Computed values

CuIr2Te4 (space group Fd-3m) by r2SCAN meta-GGA → states at the Fermi level 0.59 per eV per atom
Ga₃Sc₅ (space group P6₃/mcm) by r2SCAN meta-GGA → states at the Fermi level 1.06 per eV per atom
BaGaSi (space group P63/mmc) by r2SCAN meta-GGA → states at the Fermi level 0.40 per eV per atom
Cu₁₅Rh₂Y₂ (space group R-3m) by r2SCAN meta-GGA → states at the Fermi level 0.42 per eV per atom
Ni₅MnTe (space group P4/mmm) by r2SCAN meta-GGA → states at the Fermi level 0.54 per eV per atom
Au₉Cu₂Ba (space group I4₁/amd) by r2SCAN meta-GGA → states at the Fermi level 0.28 per eV per atom
Ag₂Mg₄Ca (space group Cmmm) by r2SCAN meta-GGA → states at the Fermi level 0.44 per eV per atom
Al₆YLa₅ (space group Immm) by r2SCAN meta-GGA → states at the Fermi level 0.31 per eV per atom
GaZn₅Ir₆ (space group Immm) by r2SCAN meta-GGA → states at the Fermi level 0.47 per eV per atom
Ag₃Pt₅ (space group C2/m) by r2SCAN meta-GGA → states at the Fermi level 0.86 per eV per atom
Pd₉NbSc₂ (space group P4/mmm) by r2SCAN meta-GGA → states at the Fermi level 0.16 per eV per atom
YScZn2Sn2 (space group P63/mmc) by r2SCAN meta-GGA → states at the Fermi level 0.16 per eV per atom
Ru₅Hf₂SiB₂ (space group P4/mbm) by r2SCAN meta-GGA → states at the Fermi level 0.36 per eV per atom
WThB₄ (space group Cmmm) by r2SCAN meta-GGA → states at the Fermi level 0.33 per eV per atom
Ti2CTe2 (space group P-3m1) by r2SCAN+rVV10 → states at the Fermi level 0.84 per eV per atom
V2Pd2Pt (space group Cmmm) by r2SCAN meta-GGA → states at the Fermi level 0.80 per eV per atom
Al₄Ga₃Ba₂Si (space group P-4m2) by r2SCAN meta-GGA → states at the Fermi level 0.23 per eV per atom
Ag₆Y₂La (space group P6/mmm) by r2SCAN meta-GGA → states at the Fermi level 0.75 per eV per atom
LaSe₂ (space group P4/nmm) by r2SCAN+rVV10 → states at the Fermi level 0.15 per eV per atom
Ca3Ni2In3 (space group C2/m) by r2SCAN meta-GGA → states at the Fermi level 0.45 per eV per atom
SnPb₃Zr₅ (space group P6₃/mcm) by r2SCAN meta-GGA → states at the Fermi level 0.49 per eV per atom
Pt₂YGe (space group Cmcm) by r2SCAN meta-GGA → states at the Fermi level 0.32 per eV per atom
La2Rh5Ga2Sn (space group P4/mbm) by r2SCAN meta-GGA → states at the Fermi level 0.29 per eV per atom
Sn₂Ga₂Y (space group Cmcm) by r2SCAN meta-GGA → states at the Fermi level 0.39 per eV per atom